Simulation summary

OH⁻ + N(CH3)4⁺ cleavage of GeH3-H at its Ge-H bond in water, 3 further explicit waters, etchant at 1 mol/L, its parts already together, associative path
functional: r²SCAN-D4/SMD//B3LYP-D4
remark: this method missed its lab check; a structure keeps a stray imaginary mode
Gibbs energy of the third transition state relative to the separated reactants (H transfer, 25 °C): 96.9 kJ/mol

am-HfO2 with a surface F concentration of 6.7 at./nm², surface O atom (bonded to 3 Hf, and to Al of the adsorbate; 3.1 Å below the adsorbate-free surface's top heavy atom) beside intact adsorbed AlEt3, coverage 0.84 per nm²
functional: r²SCAN+rVV10
remark: one small patch, and a learned potential made the glass; the surface is metastable, as it has a lower form
shortest bond length O-Hf: 2.18 Å
longest bond length O-Hf: 2.28 Å
bond length O-Al (to the adsorbate): 1.89 Å

*BH2F → *BHF + *H over Rh(100)
functional: rev-vdW-DF2
remark: not checked against measurements
reaction energy (each species adsorbed separately): -1.42 eV

Zr substituting for Al at the Σ5 (310)[001] symmetric tilt grain boundary in CsCl-type RhAl, substituting for Al 1.3 Å from the boundary plane, one solute atom per 0.84 nm²
functional: r²SCAN
remark: not checked against measurements
segregation energy from a substitutional site in bulk RhAl (negative if bound): -0.31 eV